First-principles data

We ran r2SCAN+SOC on the (10-10) surface of palladium(II) hexafluoropalladate(IV) [P321, no. 150] (6.3 Å slab) and found that its EA is 8.00 eV.
We ran PET-OMat-S (machine-learned potential) on Ir on the Co site (Ir_Co) (next to 10 Co and 2 Hf) in HfCo8 [I4/mmm, no. 139] (1/24 substitution) and found that its substitution energy E_sub is -0.24 eV.
We ran DFT-LDA on MoPt3 [P6_3/mmc, no. 194] and found that its DOS within ~0.4 eV of EF is 0.832 states/eV per atom.
We ran HSE06 hybrid DFT on the MgCd2Te3(010) surface [Cc, no. 9] (20.6 Å slab) and found that its calculated electronic band gap is 2.29 eV.
We ran SevenNet-l3i5 (machine-learned potential) on Hg3Zn2Te5 [C2, no. 5] (remark: without LO-TO splitting) and found that its highest Γ-point phonon frequency is 164 cm⁻¹.
When Y4BiTe3 [I4/mmm, no. 139] is calculated with DFT (PBEsol), the DOS within ~0.2 eV of EF is 0.498 states/eV per atom, the Hill shear modulus is 28.92 GPa, the isotropic Young's modulus in the Voigt–Reuss–Hill (VRH) scheme is 75.81 GPa, the elastic stiffness coefficient c11 is 173.2 GPa, the elastic stiffness coefficient c12 is 13.34 GPa and the elastic stiffness coefficient c13 is 14.39 GPa.
We ran SCAN+rVV10 on As on the O site (As_O) (next to 4 Al) in CaTi2O4-type magnesium aluminium oxide (1/40 substitution) (remark: doubtful: it includes the strain energy of another functional's geometry) and found that its substitution energy E_sub is 11.64 eV.
We ran r2SCAN+SOC on the Ta5VMo4(101) surface [P4/mmm, no. 123] (9.4 Å slab) and found that its DOS within ~0.2 eV of EF is 0.924 states/eV per atom.
We ran r2SCAN meta-GGA on the Ti2PtAgAl2(11-20) surface [P-6m2, no. 187] (8.8 Å slab) and found that its DOS within ~0.2 eV of EF is 0.924 states/eV per atom.
We ran r2SCAN+D3(BJ)-ATM on Ti on the Hf site (Ti_Hf) in HfZr3STe7 [P3m1, no. 156] (1/4 substitution) and found that its substitution energy E_sub is 0.56 eV.
We ran r2SCAN meta-GGA on beta1-potassium hexafluorouranate(IV) and found that its maximum site-projected spin moment is 1.699 μ_B.
We ran GW (G0W0@r2SCAN) on Al substituting for In (next to 4 As) in In2Ga5P2As5 [P1] (1 in 4) and found that its calculated widest DOS gap near the Fermi level EF is 1.624 eV and its calculated energy gap between occupied and unoccupied states is 1.624 eV.
We ran r2SCAN meta-GGA on a neutral Sb-site vacancy (V_Sb) (next to 2 Se and 4 Te) in a sheet of Sb2SeTe2 (20 atoms/cell) (remark: doubtful) and found that its vacuum work function is 5.06 eV.
We ran PBEsol+DMFT on Cs2Ti2Te3Se [P1] (remark: doubtful: the run may have ended in a false, metastable or unconverged electronic or spin state) and found that its largest lasting magnetic moment of any d shell in the paramagnetic regime is 0.909 μ_B and its maximum instantaneous local moment of a d shell is 1.682 μ_B.
When Sr5S4Se [C2/m, no. 12] is calculated with HSE06 hybrid DFT, the enthalpy of formation is -2.32 eV per atom.
We ran DFT (PBEsol) on CoRuCu10 [Cm] and found that its bulk modulus B0 is 181 GPa.